Task: estimate the PBEsol result for the (11-20) surface of Ta2Nb2CN3 in P-3m1 (4.6 Å film).
Answer: computed band gap 0.0 eV